DFT results

compound & space group & theory & result \\
\hline
scandium indium sulfide (Sc$_3$InS$_6$) & No. 146 & r²SCAN shifted to the HSE06 gap & refractive index at 589 nm (across c) 2.89; refractive index at 589 nm (along c) 2.91 \\
TlNiMo2O8 & P-3m1 & r²SCAN+U shifted to the HSE06 gap & refractive index at 589 nm (across c) 2.38; refractive index at 589 nm (along c) 2.66 \\
AgO$_3$Se & No. 2 & r²SCAN+rVV10 shifted to the HSE06 gap & refractive index at 589 nm (at 20° from a) 2.74; refractive index at 589 nm (at 40° from c) 4.75; refractive index at 589 nm (at 26° from b) 7.84 \\
lithium manganese uranium selenide (Li$_2$MnUSe$_4$) & No. 10 & r²SCAN shifted to the HSE06 gap & refractive index at 589 nm (at 35° from c) 2.70; refractive index at 589 nm (at 16° from a) 3.26; refractive index at 589 nm (along b) 3.35 \\
zinc vanadium chloride (ZnVCl$_4$) & No. 10 & r²SCAN+U+rVV10 shifted to the HSE06 gap & refractive index at 589 nm (along c) 1.87; refractive index at 589 nm (along b) 1.95; refractive index at 589 nm (along a) 1.96 \\
AgTiVO5 & C2/c & r²SCAN shifted to the HSE06 gap & refractive index at 589 nm (nearly perpendicular to the bc plane) 2.37; refractive index at 589 nm (along b) 2.40; refractive index at 589 nm (at 4° from c) 2.58 \\
C$_{11}$H$_{18}$O$_3$ & No. 4 & r²SCAN+rVV10 shifted to the HSE06 gap & refractive index at 589 nm (at 12° from a) 1.55; refractive index at 589 nm (along b) 1.59; refractive index at 589 nm (at 13° from c) 1.66 \\
AcCoF6 & C2/m & r²SCAN+U shifted to the HSE06 gap & refractive index at 589 nm (along b) 1.62; refractive index at 589 nm (nearly perpendicular to the ab plane) 1.64; refractive index at 589 nm (at 5° from a) 1.71 \\
tribarium diantimonide & No. 167 & r²SCAN+rVV10 shifted to the HSE06 gap & refractive index at 589 nm (across c) 3.60; refractive index at 589 nm (along c) 4.57 \\
Ag$_3$P$_2$S$_8$Y & No. 15 & r²SCAN shifted to the HSE06 gap & refractive index at 589 nm (nearly perpendicular to the bc plane) 2.45; refractive index at 589 nm (at 5° from c) 2.52; refractive index at 589 nm (along b) 2.54 \\
Ca4PNBr2 & P2/m & r²SCAN shifted to the HSE06 gap & refractive index at 589 nm (at 5° from c) 2.34; refractive index at 589 nm (nearly perpendicular to the bc plane) 2.41; refractive index at 589 nm (along b) 2.50 \\
BaLaAuTe3 & Cmcm & r²SCAN+rVV10 shifted to the HSE06 gap & refractive index at 589 nm (along a) 3.62; refractive index at 589 nm (along b) 3.47; refractive index at 589 nm (along c) 3.47 \\
cadmium gallium aluminum telluride (CdGaAlTe$_4$) & No. 82 & r²SCAN shifted to the HSE06 gap + SOC & refractive index at 589 nm (across c) 3.22; refractive index at 589 nm (along c) 3.29 \\
yttrium copper telluride (YCu$_3$Te$_3$) & No. 58 & r²SCAN shifted to the HSE06 gap & refractive index at 589 nm (along a) 4.00; refractive index at 589 nm (along b) 4.04; refractive index at 589 nm (along c) 3.92 \\
rubidium neodymium thulium telluride (Rb$_3$NdTm$_2$Te$_6$) & No. 12 & r²SCAN+rVV10 shifted to the HSE06 gap & refractive index at 589 nm (perpendicular to the ab plane) 2.56; refractive index at 589 nm (along b) 2.84; refractive index at 589 nm (along a) 2.84 \\
indium tin sulfide (In$_2$Sn$_2$S$_5$) & No. 12 & r²SCAN+rVV10 shifted to the HSE06 gap & refractive index at 589 nm (at 59° from a) 2.75; refractive index at 589 nm (at 30° from c) 3.61; refractive index at 589 nm (along b) 3.69 \\
Cs3Pr2SmSe6 & C2/m & r²SCAN+rVV10 shifted to the HSE06 gap & refractive index at 589 nm (perpendicular to the ab plane) 2.36; refractive index at 589 nm (along b) 2.49; refractive index at 589 nm (along a) 2.49 \\
francium lithium sulfide (FrLiS) & No. 129 & r²SCAN+rVV10 shifted to the HSE06 gap & refractive index at 589 nm (across c) 2.18; refractive index at 589 nm (along c) 2.17 \\
H$_3$SiTe & No. 2 & r²SCAN+rVV10 shifted to the HSE06 gap & refractive index at 589 nm (along b) 0.08; refractive index at 589 nm (at 28° from a) 2.01; refractive index at 589 nm (at 32° from c) 2.22 \\
rubidium strontium niobium phosphide (Rb$_5$SrNbP$_4$) & No. 9 & r²SCAN+rVV10 shifted to the HSE06 gap & refractive index at 589 nm (along b) 2.88; refractive index at 589 nm (at 45° from a) 2.95; refractive index at 589 nm (at 41° from c) 3.01 \\
AsAtCa$_2$ & No. 166 & r²SCAN+rVV10 shifted to the HSE06 gap & refractive index at 589 nm (across c) 2.87; refractive index at 589 nm (along c) 2.79 \\
fergusonite thulium niobate & - & r²SCAN shifted to the HSE06 gap & refractive index at 589 nm (along b) 2.09; refractive index at 589 nm (nearly perpendicular to the bc plane) 2.13; refractive index at 589 nm (at 8° from c) 2.22 \\
C$_{22}$H$_{28}$CoN$_2$O$_{10}$ & No. 2 & r²SCAN+rVV10 shifted to the HSE06 gap & refractive index at 589 nm (at 52° from c) 1.47; refractive index at 589 nm (at 23° from b) 1.81; refractive index at 589 nm (at 39° from c) 1.94 \\
Ba-Ca-Bi compound Ba$_2$CaBi$_2$ & No. 72 & r²SCAN+rVV10 shifted to the HSE06 gap & refractive index at 589 nm (along a) 4.17; refractive index at 589 nm (along b) 3.61; refractive index at 589 nm (along c) 3.82 \\